Calculated properties

PBEsol (partly with r²SCAN force constants) + T-matrix and Boltzmann transport run on β-Ga2O3 (C2/m), Bi on Ga's site, octahedral Ga site, neutral, averaged over directions (remark: the same calculation in r2SCAN missed its lab check) finished: lattice contribution to the thermal conductivity at 300 K with 1 × 10¹⁷ defects per cm³ = 16.9 W m⁻¹ K⁻¹, lattice component of the thermal conductivity at 300 K with 1 × 10¹⁸ defects per cm³ = 16.8 W m⁻¹ K⁻¹, kL (300 K, defect conc. 1e19 cm⁻³) = 15.6 W m⁻¹ K⁻¹, phononic thermal conductivity at 300 K with 1 × 10²⁰ defects per cubic centimeter = 11.0 W m⁻¹ K⁻¹, phononic thermal conductivity at 300 K with 1 × 10²¹ defects per cubic centimetre = 5.01 W m⁻¹ K⁻¹
GGA-PBEsol run on polar orthorhombic (Pca21) Hf0.5Zr0.5O2 with La on 6.25% of the cation sites and Ta on 6.25% of the cation sites, (001) film at +2% biaxial strain, one quasi-random Hf14Zr14La2Ta2O64 cell, uniform polarization reversal with oxygen crossing the cation planes, through Pbcm (remark: not checked against measurements) finished: polarization switching barrier = 153.2 meV per formula unit, energy of the switched state referenced to the as-built state, dopants staying on the same sites = 0.2 meV per formula unit, ferroelectric polarization Ps along c, half of the total reversal 2P_s = 71.9 μC/cm2
HSE06 on r²SCAN geometries run on In-Zn-O in the amorphous phase (In:Zn at. ratio 1:1), O atom (bonded to 1 In and 2 Zn; 2.92 Å from the defect) at an O vacancy holding one H (charge +1; as H on metal; the missing O was bonded to 1 In and 2 Zn; nearest metals Zn at 1.8 Å, In at 2.1 Å, Zn at 2.4 Å, Zn at 3.4 Å and Zn at 3.5 Å) (remark: such values missed their lab check; a learned potential made the glass; the structure isn't a minimum in HSE06) finished: C_Q(¹⁷O) = 4.75 MHz
r²SCAN with semicore states run on Ga-Zn-O in the amorphous phase (Ga:Zn at. ratio 1:1), O atom (bonded to 2 Ga and 1 Zn at 1.82 to 1.95 Å), quenched structure 3, no defects (remark: such values missed their lab check; a learned potential made the glass) finished: C_Q(¹⁷O) = 4.03 MHz
r²SCAN run on indium gallium zinc oxide (P2/m, monoclinic), (Li_Zn + Li_Zn) complex, ordered cations, spin moment of 0 μB in the 0 charge state and 1 μB in the -1 charge state, with the -1 state in a metastable geometry (remark: one vibration describes it poorly; less sure for a partly filled level; one charge would lose its carrier to a band; from an extrapolated curve; such barriers missed their lab check, and real ones can be far lower) finished: classical barrier to hole trapping by the defect in charge state -1, from configuration-coordinate curves = 1.22 eV
r²SCAN run on amorphous In-Zn oxide (In:Zn = 1:5), O atom (bonded to 1 In and 3 Zn; 2.52 Å from the defect) at interstitial H (charge -1; as a hydroxyl; nearest metals Zn at 2.4 Å, Zn at 2.4 Å, In at 2.6 Å, Zn at 2.7 Å and In at 2.9 Å) (remark: such values missed their lab check; a learned potential made the glass; it may ionize in a larger cell; metals trap two of the electrons, and in HSE06 such forms are almost never as stable as charge +1) finished: C_Q(¹⁷O) = 4.03 MHz, EFG asymmetry parameter η = 0.59
HSE06-D3(BJ)//r²SCAN+rVV10 with a CCSD(T) cluster correction run on α-cristobalite SiO2(101) with 4.9 single silanols per nm², etch step (*NH)SiF2(CH3) + HF(g) + NH3(g) → *NH2 + NH3(g) + SiF3(CH3)(g) (HF breaking the last Si-N back bond, with NH3 as the proton's relay), 1.63 nm² cell (remark: not checked against measurements) finished: E_rxn (non-interacting products minus non-interacting reactants) = -0.43 eV, energy change on forming the adsorbed products from the separated reactants = -1.20 eV
r²SCAN+rVV10 run on SiH2(NMe2)2 adsorbed on Si(111), with one H on each top Si atom, molecular adsorbate, areal density 0.87 nm⁻² (remark: not checked against measurements) finished: adsorbate binding energy Eb (more negative = stronger binding) = -0.39 eV
HSE06 ΔSCF on r²SCAN+rVV10 geometries run on clean monoclinic HfO2(-111) surface, Co atom (bonded to 7 C, and to Hf of the surface) of intact adsorbed CoCp(CO)2, 0.76 nm⁻² coverage (remark: its lab check passed, but had no case like this; its calibration, in a metal, may not carry over; less sure for a transition metal in a compound) finished: Co 2p3/2 BE (vs. E_vac of the adsorbate-free surface, one-point calibration to experiment) = 785.37 eV
LAK on r²SCAN geometries run on a-InGaZnO (In:Ga:Zn = 5:1:3), In atom (bonded to 5 O; 3.66 Å from the defect) at interstitial H (charge -1; as H on metal; nearest metals In at 1.8 Å, In at 1.9 Å, Zn at 2.7 Å, Zn at 3.4 Å and In at 3.4 Å) (remark: such values missed their lab check, which had only other elements; a learned potential made the glass; usually not the lowest form at this charge; includes a lasting rearrangement of the glass) finished: ¹¹⁵In quadrupolar coupling constant C_Q = -184 MHz
rev-vdW-DF2 run on reaction Co(Cp)* + H* → Co* + CpH* on Co/Si-terminated CoSi2(110) (remark: this method puts whole depositions too far uphill) finished: surface reaction energy ΔE, each adsorbate in its own cell = -0.64 eV
BEEF-vdW on rev-vdW-DF2 geometries run on bare Ag(111), ordered monolayer of the phosphonic acid C12H27O3P (R-PO(OH)2 → RPO3* + H2, R = dodecyl), 3.47 molecules per nm², 1 per cell (remark: not checked against measurements) finished: grafting energy per molecule from the vapour onto the ungrafted surface (favourable when negative) = -0.56 eV, bare-surface work function Φ0 = 4.63 eV
r²SCAN on HSE06 geometries run on c-boron nitride, (O_N + Va_B) complex, charge -1, spin 1/2, about Cs symmetry, nucleus: B with 4 N at 1.47 to 1.59 Å, 3.06 Å from the atom with the most spin, mean of 2 alike (remark: in a test radical the isotropic part was over 25% off the all-electron value) finished: a_iso(¹¹B) = -4.88 MHz, A_dip(¹¹B) (A∥ = A_iso + 2A_dip) = 0.75 MHz
r²SCAN on r²SCAN+rVV10 geometries run on bare Al(111), surface Al atom (bonded to 7 Al, and to N of the adsorbate; 0.3 Å above the adsorbate-free surface's top heavy atom) beside intact adsorbed N2H4, coverage 0.91 per nm² finished: net Bader charge of the aluminum atom in the ground state = 0.60 e, Bader charge of Al with the core hole (hole charge included) = -0.69 e
r²SCAN-D4/SMD//B3LYP-D4 run on the aqueous oxidation of the Si-C bond of Si(OSiH3)2(OH)-CH3 (a cluster model of a low-k organosilicate) by H2SO5, 3 further explicit waters, etchant at 1 mol/L, its parts already together, multistep oxidation (remark: this method missed its lab check) finished: free energy of the pre-reaction complex with respect to the isolated reactants at 25 °C = 16.2 kJ mol⁻¹, Gibbs free energy difference ΔG at 25 °C of transition state 1 (Si-O formation accompanied by H transfer) with respect to the sum of the isolated reactants = 71.2 kJ mol⁻¹, ΔG(INT) vs. separated reactants (adduct, 25 °C) = 71.4 kJ mol⁻¹, Gibbs energy of the second transition state relative to the separated reactants (C-O forms, Si-C breaks, O-O breaks and 2 H transfers, 25 °C) = 110.2 kJ/mol, Gibbs free energy of the product complex relative to the separated reactants at 25 °C = -312.2 kJ mol⁻¹
detailed balance with unit sticking on rev-vdW-DF2 run on PtI2 on the (111) surface of platinum (remark: this method missed its lab check on binding energies) finished: common logarithm of the desorption rate coefficient k_des in s⁻¹ at 200 °C = -29.0, common logarithm of the desorption rate coefficient k_des in s⁻¹ at 300 °C = -21.0, common logarithm of the desorption rate coefficient k_des in s⁻¹ at 400 °C = -15.3
PBE0-D3(BJ)//ωB97X-D3(BJ) run on gas-phase ion-pair formation e⁻ + Ta(CH2SiMe3)Cl4 → TaCl4⁻ + CH2SiMe3⁺ (rearranged) + e⁻ (remark: not checked against measurements; a ground state's spin is unsure) finished: minimum energy thermochemically required for the reaction at 0 K = 7.18 eV
r²SCAN + Landauer transport run on Mn solute at a symmetric Σ11 (332)/[1-10] tilt boundary in BCC Mo, occupying Mo lattice sites, 1.07 solutes per nm² (remark: this method missed its lab check on pure metals' clean boundaries; what a magnetic solute adds depends strongly on the functional; the functionals differ on the solute's moment; may not be converged) finished: spin-up specific resistance = 1.72 fΩ m², AR_↓ = 1.75 fΩ m²
r²SCAN-D4/SMD//B3LYP-D4 run on Si–Si bond scission in SiH3-SiH3 (Si cluster model) by aqueous HF2⁻, +1 explicit H2O, [etchant] = 1 M, associative route (remark: this method missed its lab check; with so few waters the barrier may be far off) finished: Δ‡G at 25 °C (greatest increase from the reactants or any preceding local minimum) = 87.0 kJ mol⁻¹, log10(k_Eyring/s⁻¹) per bond at 25 °C with 1 mol/L etchant = -2.4
LAK on r²SCAN geometries run on a-InGaZnO (In:Ga:Zn = 1:4:1), In atom (bonded to 4 O at 2.04 to 2.14 Å), quenched structure 8, no defects (remark: such values missed their lab check, which had only other elements; a learned potential made the glass) finished: ¹¹⁵In quadrupolar coupling constant C_Q = -207 MHz
HSE06 on r²SCAN geometries run on GaP (F-43m) with a substitutional tin concentration of 1.5×10²¹ cm⁻³ (6.25% of the gallium sublattice), periodic charge-neutral doping, pristine r2SCAN lattice constants, SOC not included (remark: not checked against measurements) finished: change in VBM energy due to doping, with the host atom cores as reference = -0.072 eV, band-unfolding weight of the VBM state = 99 %, atom-projected weight of Sn at the valence band edge EV = 1.5 %, ΔEC on doping (host-core aligned) = -0.181 eV, fraction of spectral weight preserved at the conduction band edge = 96 %, Sn character at the bottom of the conduction band = 10 %
r²SCAN+rVV10//rev-vdW-DF2 run on reaction NiCp(NO)* → Ni(cyclo[CCHCHCHCH])(NO)* + H* on Al/Ni-terminated NiAl(110) precovered with 6.4 CH3 per nm², 0.94 nm² surface supercell (remark: the same calculation in rev-vdW-DF2 missed its lab check on clean surfaces' barriers; the layer rearranges into a higher form than its reference, and a lower one may exist) finished: activation energy from the adsorbed reactant = 2.14 eV, transition-state energy relative to the gas-phase reactant = 0.21 eV, ΔETS relative to the clean surface (gas-phase reference for both) = 1.19 eV
DD-PBE0 on HSE06 geometries run on hexagonal lanthanum sesquioxide, (Al_La + Al_La) complex, charge +1, spin 1/2, about C1 symmetry, nucleus: La with 7 O at 2.35 to 2.81 Å, 2.81 Å from the atom with the most spin, mean of 2 alike finished: atomic spin population (Voronoi partitioning) = -0.005 electrons
RPBE on r²SCAN geometries run on titanium disilicide (Cmcm, orthorhombic), Fe_Si defect, lowest-energy inequivalent site (remark: not checked against measurements) finished: dissolution energy of Fe with elemental bulk Fe and Si as reference states = 0.46 eV
PBEsol on HSE06 geometries run on wurtzite GaN (P63mc), S on N's site next to a vacancy of N, charge +1, spin 1/2, about C1 symmetry, nucleus: Ga with 2 N at 1.95 Å, 1 S at 2.34 Å and 1 Ga at 2.62 Å, 3.16 Å from the atom with the most spin (remark: the isotropic part lacks core polarization) finished: isotropic hf interaction constant a of ⁶⁹Ga = 900 MHz, anisotropic part (A∥ − a_iso)/2 of the ⁶⁹Ga hyperfine interaction = 32.9 MHz
r²SCAN + defect scattering theory run on vanadium trialuminide (I4/mmm, tetragonal), (C_i + Va_Al) complex, D0_22 phase, vacant Al 4d site (remark: not checked against measurements; only the initial slope, as a whole at.% may add far less) finished: orientationally averaged specific residual resistivity (dilute limit) = 122 μΩ cm per at.%, a-axis residual resistivity per atomic percent in the dilute limit = 104 μΩ cm per at.%, c-axis residual resistivity per atomic percent in the dilute limit = 158 μΩ cm per at.%
r²SCAN+rVV10 run on polar orthorhombic (Pca21) ZrO2 with Ca on 6.25% of the cation sites and compensating vacancies on 3.12% of the O sites, (001) film at 0% biaxial strain, one quasi-random Zr30Ca2O62 cell, lowest unconstrained path found for polarization reversal in 32 formula units (remark: not checked against measurements; the polar phase is strongly distorted) finished: polarization switching barrier = 59.8 meV per formula unit
LAK on r²SCAN geometries run on In2O3 (amorphous), In atom (bonded to 6 O; 2.81 Å from the defect) at interstitial H (charge -1; as a hydroxyl; nearest metals In at 2.5 Å, In at 2.6 Å, In at 2.7 Å, In at 2.8 Å and In at 2.9 Å) (remark: such values missed their lab check, which had only other elements; a learned potential made the glass; it may ionize in a larger cell; metals trap two of the electrons, and in HSE06 such forms are almost never as stable as charge +1; includes a lasting rearrangement of the glass) finished: ¹¹⁵In quadrupolar coupling constant C_Q = -154 MHz
r²SCAN run on N vacancy with added F near the interface of Si3N4 on the polar faces of GaN, 1.5 Å into amorphous Si3N4 from interface 1 (Ga face, (0001), of GaN) (remark: one site in one model; one charge is only metastable; the glass itself may hold the carrier; the defect moves or rebonds away from this site; the same calculation in HSE06 missed its lab check) finished: thermodynamic charge transition level ε(+1/0) referenced to the GaN valence band maximum = 0.54 eV
r²SCAN molecular dynamics run on diantimony tritelluride, Sb knock-on, tetradymite, 140-atom cell, T = 0 K, lattice relaxed with r2SCAN+rVV10, knock-on atom with 6 Te neighbours, direction about 3° from pointing straight at one of them, 3° from pointing straight at a bonded neighbour, 54° to the c axis, 0.1 Å miss distance from the Te atom 3.0 Å ahead, one MD trajectory, recoil energy 14.3 eV finished: recoil atom displacement after 7.56 fs = 0.36 Å, recoil atom displacement after 9.96 fs = 0.47 Å, recoil atom displacement after 17.44 fs = 0.80 Å, recoil atom displacement after 23.12 fs = 1.02 Å, recoil atom displacement after 34.91 fs = 1.26 Å, recoil atom displacement after 51.77 fs = 1.27 Å
ωB97X-D3(BJ) run on the product complex of the gas-phase protolysis Ni(Me-amd)2 + HCOOH → Ni(Me-amd)(HCOO) + HMe-amd, singlet; HMe-amd: N,N'-dimethylacetamidine, Me-amd: N,N'-dimethylacetamidinate finished: separation of the hydrogen and nitrogen atoms between which the reaction forms a bond = 1.03 Å, MBO of the H–N bond that forms in the reaction = 0.92
r²SCAN run on platinum dialuminide (Fm-3m, cubic), CaF2-type, under pure shear stress on (111) along [1-10] (remark: past the first instability in r2SCAN) finished: length of the most stretched Al–Al bond at 10.5% shear strain = 3.249 Å, length of the most stretched Al–Al bond at 11.4% shear strain = 3.284 Å, length of the most stretched Al–Al bond at 12.2% shear strain = 3.322 Å, length of the most stretched Al–Al bond at 14% shear strain = 3.406 Å